Computed values

Within MS1, hexagonal Ca5MgSe6 in P-62m, no. 189 is found to have a formation energy of -1.89 eV/atom. tetragonal BaAuIn2Ge in I4mm, no. 107 was studied in optB88-vdW (remark: doubtful: it includes the strain energy of another functional's geometry), where its formation energy equals -0.52 eV/atom.